clean Si(100)-p(2×2) with buckled dimers, one impact of a neutral 50 eV Kr atom, incident along the normal, aimed at a point 0.1 Å from the highest Si atom, on a line that passes 0.10 Å from Si at the top and 1.82 Å from Si 1.4 Å below the top, slab at 0 K, at the moment of the greatest force on the projectile; PBEsol on r2SCAN geometries (remark: not checked against measurements; one trajectory, not a mean); potential energy (relative to the slab at rest and the projectile far away) 11.39 eV
amorphous multicomponent oxide with In, Ga and Zn cations in a mole ratio of 1:3:6, Ga atom (bonded to 4 O; 3.15 Å from the defect) at an O vacancy with one H 3.7 Å away (charge -1; as H on metal; the missing O was bonded to 1 Ga and 3 Zn; the metals nearest to the vacant site are Ga at 1.3 Å, Ga at 1.7 Å, Zn at 2.3 Å, Zn at 3.3 Å and Zn at 3.4 Å); r2SCAN meta-GGA (remark: such values missed their lab check; a learned potential made the glass; metals trap two of the electrons, and in HSE06 such forms are almost never as stable as charge +1); quadrupole coupling C_Q of ⁷¹Ga 15.6 MHz; field-gradient asymmetry η 0.69
Cu diffusion along the coincidence interface of Ru(0001) with β-Si3N4(0001), matched at 25:3 surface cells, rotated by 30°, Si3N4 strained by 2.6% and 2.6%; DFT (PBEsol) (remark: the same calculation in r2SCAN missed its lab check; an idealized interface); activation energy including any defect formation (along [2-1-10]) 3.19 eV; activation energy including any defect formation (along [01-10]) 3.19 eV; activation energy in the easiest direction minus the bulk's -1.84 eV; activation energy in the easiest direction minus the bulk's, plus the segregation energy -2.79 eV
SiH3N(CH3)2 adsorbed on Si-terminated NiSi2(111) precovered with 5.2 CH2CHCH2 per nm², 1.15 nm² cell; r2SCAN+rVV10//rev-vdW-DF2 (remark: the same calculation in rev-vdW-DF2 missed its lab check on clean surfaces; the surface itself rearranges; the layer has a lower arrangement that the search missed; the search may have missed a lower arrangement of the layer; it binds differently on the clean surface); change in adsorption energy from the clean surface (positive if weaker) 0.53 eV